First-principles data

* tetragonal CeRu2Ag (P4/mmm, No. 123): DFT (PBE) net magnetic moment μ 0.00 μ_B/atom
* Sb2SeS2 (C2): r2SCAN+rVV10 net magnetic moment μ 0.00 μ_B/atom